First-principles data

With harmonic transition-state theory on RPBE//rev-vdW-DF2, we obtain for the elementary step CH3OH* → CH3* + OH* over Rh(111) in the presence of 3.0 preadsorbed CH2CHCH2 species per nm² (surface cell area 1.01 nm²) (remark: a lower path, on which other bonds change too, may exist) a 300 °C reverse rate constant per site at unit coverages, log10(k/s⁻¹) of -3.8 and a log10(sr) at 300 °C, with sr the reactive sticking coefficient without blocking by the layer of -25.6.
Calculations on Ti(CH3)Cl* dissociation to Ti(CH3)* + Cl* on the (110) face of Al-terminated Al3Ti carrying 5.7 Al(CH3) per nm² (surface cell area 1.4 nm²) with harmonic transition-state theory on optB88-vdW//rev-vdW-DF2 (remark: the same calculation in rev-vdW-DF2 missed its lab check on clean surfaces' barriers; an adsorbed state may be short-lived; the layer has a lower arrangement that the search missed; the barrier may be too high, as the path starts above the reactants' lowest state; the layer rearranges into a higher form than its reference, and a lower one may exist; the search may have missed a lower arrangement of the layer) yield a 300 °C reverse rate constant per site at unit coverages, log10(k/s⁻¹) of 6.3.